First-principles data

compound, space group, method, result
Ag2SiTeS4, P1, r2SCAN+rVV10, electron effective mass m* along a direction tilted 18° from the reciprocal axis b* 0.41 m0; electron mass 16° off the [10−1] direction 1.3 m0; electron mass 14° off the [1−11] direction 2.6 m0
Sn2GeI6, P-31m, r2SCAN+rVV10, effective mass of electrons in the (001) plane 0.26 m0; m_e* along c 1.4 m0
NaMo2(PO4)3, C2, r2SCAN+U, m_e*[010] 2.3 m0; effective mass of conduction electrons along a direction inclined 3° to the reciprocal lattice vector a* 24 m0; electron effective mass in a direction tilted 3 degrees from the c axis 47 m0
CuTiPS5, P-1, r2SCAN+rVV10, electron effective mass along a 0.70 m0; electron effective mass m* along a direction tilted 13° from the reciprocal axis b* 2.4 m0
CsTlGeF6, P312, DFT (r2SCAN), effective mass of electrons in the (001) plane 1.8 m0; m_e* along c 0.60 m0
KMgAlH6, P312, DFT (r2SCAN), effective mass of electrons in the (001) plane 0.67 m0; m_e* along c 0.35 m0
Ba2SrY2Cu2PtO10, C2/m, DFT (r2SCAN), m_e*[010] 9.0 m0; electron effective mass along a 19 m0
RbInBr6, P1, r2SCAN+rVV10, electron mass 26° off the [10−1] direction 0.37 m0; electron mass 14° off the [1−10] direction 33 m0
MnS2, P63mc, r2SCAN+rVV10, effective mass of electrons in the (001) plane 0.86 m0; m_e* along c 3.1 m0
NdPaN2Se, I4mm, DFT (r2SCAN), effective mass of electrons in the (001) plane 3.1 m0; m_e* along c 0.88 m0
K2UBr5, Pnma, r2SCAN+U, electron effective mass along a 5.6 m0; m_e*[010] 6.7 m0; m_e* along c 16 m0
Sr2LaBiO6, R-3, DFT (r2SCAN), effective mass of electrons in the (001) plane 0.74 m0; m_e* along c 0.75 m0